Crystal & Symmetry & observed & Method & Remark & E$_{form}$ [eV atom⁻¹] \\
\hline
NaSc2SbO6 & R3 & - & HSE06 & - & -2.7 \\
Hf$_{6}$Si$_{2}$BC & C2/m, #12 & - & vdW-DF-cx & doubtful: it includes the strain energy of another functional's geometry & -0.8 \\
BaMn$_{2}$PAs & I4mm, #107 & - & PBEsol & - & -0.7 \\
Ba$_{2}$CoNiSb$_{2}$ & P$\bar{6}$m2, #187 & - & PBEsol & - & -0.5 \\
HfSn$_{4}$S$_{7}$Se$_{3}$ & P3m1, #156 & - & rev-vdW-DF2 & - & -0.7 \\
Cd$_{4}$Cu$_{2}$S$_{5}$O & C2/m, #12 & - & SOGGA & doubtful: it includes the strain energy of another functional's geometry & -0.3 \\
MoNi$_{5}$ & P$\bar{6}$2m, #189 & - & r2SCAN & doubtful: it includes the strain energy of another functional's geometry & 0.0 \\
Ni3GeSe4 & Pc & - & r2SCAN & - & -0.2 \\
Pd$_{3}$Si$_{4}$ & C2/m, #12 & - & SevenNet-0 (machine-learned potential) & - & -0.4 \\
Hf$_{4}$CdGaN$_{2}$ & P$\bar{6}$m2, #187 & - & rSCAN & doubtful: it includes the strain energy of another functional's geometry & -1.2 \\
TaBi$_{2}$ & Pnma, #62 & - & PET-OMat-S (machine-learned potential) & - & 0.5 \\
Sn$_{9}$Si$_{7}$ & P3m1, #156 & - & PBEsol & - & 0.2 \\
Li$_{3}$MgV$_{2}$Pd$_{18}$ & I4mm, #107 & - & r2SCAN & - & -0.3 \\
Nb$_{2}$N & I4$_{1}$/amd, #141 & Nb2N (phase not stated): formation enthalpy -253.1 kJ/mol (298.15 K) & r2SCAN & - & -1.0 \\
Ca$_{2}$InGaN$_{2}$ & P4mm, #99 & - & SG4 & - & -0.6 \\
Mo$_{2}$OsTe$_{4}$ & P$\bar{1}$, #2 & - & PBEsol & - & -0.2 \\
Mn$_{2}$SnSe$_{4}$ & I$\bar{4}$2m, #121 & - & LDA & - & -0.3 \\
Zn$_{2}$AlBiO$_{6}$ & R3, #146 & - & MACE-MPA-0 (machine-learned potential) & - & -1.7 \\
Rh$_{4}$NiCu$_{5}$ & P3m1, #156 & - & r2SCAN & - & 0.1 \\
Ag2CdSTe & P3m1 & - & PBEsol & - & -0.1 \\
La$_{3}$Fe$_{2}$Sn$_{7}$ & Cmmm, #65 & - & SevenNet-l3i5 (machine-learned potential) & - & -0.5 \\
Cd$_{4}$STe$_{3}$ & P3m1, #156 & - & WC & doubtful: it includes the strain energy of another functional's geometry & -0.4 \\
Pb4SnS2Se3 & R-3m & - & PBEsol & - & -0.5 \\
Ba$_{3}$Fe$_{2}$CuO$_{8}$ & Pmmm, #47 & - & PBEsol & - & -1.9 \\